Randomly placed Rh atoms on Ni sites in NiAl [Pm-3m] (11.8 per 100 lattice sites, or 24% of the Ni sites) was studied in GGA-PBEsol, where its typical distance from Rh to the nearest Rh equals 2.91 Å, its typical distance from Rh to the nearest Ni equals 2.86 Å, its typical distance from Rh to the nearest Al equals 2.52 Å, its typical distance from Ni to the nearest Ni equals 2.87 Å, its typical distance from Ni to the nearest Al equals 2.47 Å and its typical distance from Al to the nearest Al equals 2.83 Å.